First-principles data

PBEsol gives ZnPt5Co4 (P4/mmm) an average DOS within approximately ±0.2 eV of the Fermi level of 1.002 states/eV per atom, a spin polarization P close to the Fermi level of -61.85 % and a maximum atom-resolved spin moment of 1.921 μB.
HSE03 gives VMo4 (C2/m) an average DOS within approximately ±0.2 eV of the Fermi level of 0.440 states/eV per atom.